HSE06 ΔSCF on r2SCAN geometries predicts that an O atom (neighbours Ga at 1.95 Å (which has 4 O), Zn at 2.11 Å (4 O), Zn at 2.17 Å (5 O), In at 2.20 Å (5 O); 2.24 Å from the defect) at an O vacancy (charge +2; the missing O was bonded to 1 In, 1 Ga and 2 Zn; nearest metals Zn at 1.9 Å, Ga at 2.4 Å, Zn at 2.5 Å, In at 2.6 Å and Ga at 3.4 Å) in InGaZnO$_4$ (amorphous) (remark: not checked against measurements; a learned potential made the glass; includes a lasting rearrangement of the glass; without the cell's charged background, about 0.2 eV higher per unit of positive charge) has a ΔBE(O 1s) relative to the O mean in the defect-free film of 0.67 eV.
HSE06 on r2SCAN+rVV10 geometries gives tetragonal (P42/nmc) HfO2 (clamped to the polar phase's (111) plane at -3% biaxial strain, in its own lowest orientation) (remark: the same calculation in r2SCAN+rVV10 missed its lab check; the tetragonal cell is distorted, and is tetragonal only on average) an energy relative to the polar orthorhombic Pca2_1 film of -54.3 meV per formula unit.
ωB97M-V/SMD//B3LYP-D4 gives the neutral hydrolysis of the Si-N bond in the silicon oxynitride cluster model Si(OSiH$_3$)$_2$(NH$_2$)-NHSiH$_3$ in water (3 further explicit waters, in pure water, associative path) (remark: this method missed its lab check; ωB97M-V's Si-N barriers are far below those from measured etch rates) a Gibbs free energy barrier at 25 °C (largest rise from the reactants or any preceding minimum) of 86.8 kJ/mol and a log10 of the pseudo-first-order Eyring rate constant per bond in s⁻¹ at 25 °C in pure water of -2.4.
transition-state theory on rev-vdW-DF2 with r2SCAN+rVV10's prefactor predicts that a S adatom on bare TiN(100) (remark: the same calculation in r2SCAN+rVV10 missed its lab check on barriers; the saddle is unconfirmed; the program warned about an electronic state) has an adatom hop rate per path along the easy diffusion direction at 25 °C of 3.2e+08 s⁻¹, an adatom hop rate per path along the easy diffusion direction at 100 °C of 1.9e+09 s⁻¹, an adatom hop rate per path along the easy diffusion direction at 250 °C of 1.4e+10 s⁻¹ and an adatom hop rate per path along the easy diffusion direction at 400 °C of 4.2e+10 s⁻¹.
PBEsol + Boltzmann transport with electron-phonon scattering predicts that L12 ScIr$_3$ (remark: the same calculation in r2SCAN missed its lab check) has a resistivity due to electron-phonon scattering at 295 K of 18.5 μΩ·cm and an electron mean free path at 295 K, ρλ/ρ$_{ph}$ of 3.25 nm.
ωB97M-V//ωB97X-D3(BJ) gives the gas-phase DEA reaction WH$_5$ + e⁻ → WH$_4$⁻ + H (remark: not checked against measurements) a 0 K thermochemical threshold energy of 1.32 eV.
LC-ωPBE-D3(BJ)/SMD//B3LYP-D4 with no outer waters gives the aqueous conversion of [FeF2(OH)(H2O)]⁻ (distorted tetrahedral, quintet) to [FeF2(OH)]⁻ (trigonal planar, quintet) (balanced by liquid water) (remark: not checked against measurements) a change in standard Gibbs free energy at 25 °C of -9.7 kJ/mol.
ωB97X-D3(BJ) predicts that the association complex formed by MoOCl$_4$ and AlH$_3$ in the gas phase before they exchange ligands to yield MoH(O)Cl$_3$ and AlH$_2$Cl (singlet) has an Al-Cl internuclear distance for the bond formed in going from reactants to products of 3.43 Å and a Mayer bond order of the Al–Cl bond formed in the reaction of 0.00.
ωB97M-V/C-PCM//B3LYP-D4 gives silicon nitride Si-N scission by OH⁻ with N(CH$_3$)$_4$⁺ (aqueous, cluster model Si(OH)$_3$-N(SiH$_3$)$_2$) (3 further explicit waters, etchant at 1 mol/L, its parts already together, associative path) (remark: this method missed its lab check) a relative Gibbs energy of the pre-reactive complex (25 °C, separated reactants as zero) of -36.0 kJ/mol, a first transition-state free energy referenced to the reactants at infinite separation (silicon–oxygen bond formation, 25 °C) of 24.0 kJ/mol, a ΔG of the adduct intermediate with respect to the separate reactants at 25 °C of -3.2 kJ/mol, a ΔG‡ of the second TS (Si–N scission with H transfer, 25 °C) measured from the separated reactants of 39.8 kJ/mol and a Gibbs free energy of the product complex relative to the separated reactants at 25 °C of -51.9 kJ/mol.
rev-vdW-DF2 gives an Au_3 cluster adsorbed on the α-cristobalite SiO$_2$(101) surface at a coverage of 4.9 single silanols/nm² (unreacted with the surface) (remark: the same calculation in r2SCAN+rVV10 missed its lab check; the flat form isn't level) an energy of the heaped or upright form less the flat-lying form of -0.10 eV.
optB88-vdW//rev-vdW-DF2 gives HCOO adsorbed on Ru(0001) precovered with 1.9 (EtCp) per nm² (1.59 nm² cell) (remark: the same calculation in rev-vdW-DF2 missed its lab check on clean surfaces; the clean surface's cell may differ in width) a change in E$_{ads}$ with respect to the pristine surface (positive = less strongly bound) of -0.19 eV.
TASK gives oxygen vacancy (V_O) close to the interface between amorphous HfO$_2$ and amorphous InGa$_3$Zn$_2$O$_8$ (1.7 Å into the amorphous InGa3Zn2O8 from interface 2, at a site bonded to 2 Ga + 1 In + 1 Zn) (remark: one site in one model; a nearby site is lower; a lower state of another sort isn't counted; includes a wider rearrangement of the stack; not converged with the cell's size; a lower structure may be missing; the same calculation in HSE06 missed its lab check) an effective correlation energy U_eff at charge state +1 of -1.87 eV.
harmonic transition-state theory on optB88-vdW//rev-vdW-DF2 gives the CH$_3$NCCH$_2$* → CH$_3$NC* + CH$_2$* step on Si-terminated RhSi(011), MnP prototype, with b < a < c (remark: the same calculation in rev-vdW-DF2 missed its lab check on barriers) a log10 of the forward rate coefficient in s⁻¹ at 200 °C of 0.2, a log10 of the forward rate coefficient in s⁻¹ at 300 °C of 2.5, a log10 of the forward rate coefficient in s⁻¹ at 400 °C of 4.1, a log10 of the reverse reaction rate per site in s⁻¹ at unit coverages and 300 °C of 8.5 and a log10 of the fraction of gas-phase collisions with the surface that lead to reaction at 300 °C of 0.0.
r2SCAN-D4/SMD//B3LYP-D4 with no outer waters predicts that the aqueous equilibrium [Ga(C6H4O2)(H2O)4]⁺ + C6H4O2²⁻ ⇌ [Ga(C6H4O2)2(H2O)]⁻ + 3 H2O (ligand, in any protonation state: catecholate) (remark: the same calculation in ωB97M-V/SMD missed its lab check; the method's mean absolute error on like measurements is 8.8 log units) has a decadic logarithm of the complexation constant at 25 °C of 33.4.
r2SCAN+rVV10//rev-vdW-DF2 predicts that the reaction CH$_3$OH* + F* → CH$_3$O* + HF* on Mo(110) precovered with 7.1 F per nm² (1.12 nm² cell) (remark: the same calculation in rev-vdW-DF2 missed its lab check on clean surfaces' barriers; the layer rearranges into a higher form than its reference, and a lower one may exist; an adsorbed state may be short-lived) has an activation barrier for the back reaction starting from separately adsorbed products of 0.54 eV.
PBE0-D3(BJ)//ωB97X-D3(BJ) predicts that the gas-phase electron-impact dissociative ionization BHI₂ + e⁻ → H⁺ + BI₂ + 2e⁻ (remark: not checked against measurements) has a 0 K thermochemical threshold energy of 17.77 eV.